Calculated properties

Calculations on a missing W atom in amorphous Ta40W35Si25 (unweighted average over sites) with RPBE on r2SCAN geometries (remark: not checked against measurements; a learned potential made the glass; only 2 sites gave a value; sites were chosen for an easy hop of the host's atom) yield an activation barrier for an adjacent W atom to fill the vacancy of 1.43 eV.
Calculations on a missing W atom in amorphous WN (unweighted average over sites) with RPBE on r2SCAN geometries (remark: not checked against measurements; a learned potential made the glass; sites were chosen for an easy hop of the host's atom) yield an activation barrier for an adjacent W atom to fill the vacancy of 1.18 eV.
Calculations on a missing W atom in amorphous W2C (unweighted average over sites) with DFT (r2SCAN) (remark: not checked against measurements; a learned potential made the glass; sites were chosen for an easy hop of the host's atom) yield an activation barrier for an adjacent W atom to fill the vacancy of 0.84 eV.